First-principles data

| Compound | Space group | Case | Method | Incompressibility [GPa] | experiment |
|---|---|---|---|---|---|
| monoclinic CsF40In6N2O4RbSc6 | Pm | - | r2SCAN meta-GGA | 45 | - |
| CaAc2AgAs3 | R3m | - | r2SCAN+rVV10 | 56 | - |
| Mn3In5O12 | P-6m2 | - | r2SCAN meta-GGA | 184 | - |
| hexagonal magnesium telluride (MgTe) | P6422 | - | r2SCAN+rVV10 | 43 | - |
| double perovskite LiBa2ReO6 | Fm-3m | - | r2SCAN meta-GGA | 94 | - |
| cubic LaNiSb | F-43m | - | r2SCAN meta-GGA | 84 | - |
| cubic Ba2HgSn | Fm-3m | - | r2SCAN+rVV10 | 30 | - |
| tetragonal AlO4Ru | I41md | - | r2SCAN meta-GGA | 237 | - |
| monoclinic O7Si2V3 | C2/m | - | r2SCAN+U | 81 | - |
| orthorhombic Ba2O2PbSnSr4 | Cmmm | - | r2SCAN+rVV10 | 46 | - |
| hexagonal Li2Mo3N6V | P63/mcm | - | r2SCAN meta-GGA | 253 | - |
| monoclinic B17Ba2CNa | Cm | - | r2SCAN meta-GGA | 151 | - |
| monoclinic titanium sesquioxide (Ti2O3) | C2/c | - | r2SCAN+U | 180 | Ti2O3 (α-Al2O3 type, R-3c): bulk modulus = 207.63 GPa (296 K, adiabatic, Hill average of single-crystal constants, ultrasonic pulse) |
| hexagonal Fe2Nb | P63/mmc | - | r2SCAN+rVV10 | 176 | - |
| triclinic CoLa10NiSb11Th | P1 | - | r2SCAN meta-GGA | 61 | - |
| tetragonal As4CdTh4Y | I4/m | - | r2SCAN meta-GGA | 90 | - |
| hexagonal CuFeO5Rh2 | P63/mmc | - | r2SCAN+U+rVV10 | 207 | - |
| monoclinic Co5IrLa4 | C2/m | - | r2SCAN meta-GGA | 62 | - |
| monoclinic DyO12V8 | C2/c | - | r2SCAN+U | 185 | - |
| monoclinic K2O9Se2V | Cc | - | r2SCAN meta-GGA | 29 | - |
| LiMn2Hg | Fm-3m | - | r2SCAN meta-GGA | 69 | - |
| VF4 | I4/mmm | - | r2SCAN+U+rVV10 | 57 | - |
| monoclinic copper monoselenide (CuSe) | P21/c | - | r2SCAN+rVV10 | 57 | - |
| B20 PtAl | P213 | - | r2SCAN meta-GGA | 204 | - |
| rhombohedral GeSc2Te | R-3m | - | r2SCAN meta-GGA | 72 | - |
| YFe3Ir2 | P6/mmm | - | r2SCAN meta-GGA | 154 | - |
| tetragonal Ca5N5Pd3 | P4/mmm | - | r2SCAN meta-GGA | 94 | - |
| orthorhombic FFe3O4 | Cmcm | - | r2SCAN meta-GGA | 129 | - |
| tetragonal Ni4Ti5V | P4/m | NSP calculation | r2SCAN meta-GGA | 165 | - |
| cubic aluminium nitride (AlN) | Fd-3 | - | r2SCAN meta-GGA | 109 | AlN (wurtzite, P63mc): bulk modulus = 211 GPa |
| SrZr(BO3)2 | R-3 | - | r2SCAN meta-GGA | 110 | - |
| CdZn2TeSe2 | Cc | - | r2SCAN+rVV10 | 57 | - |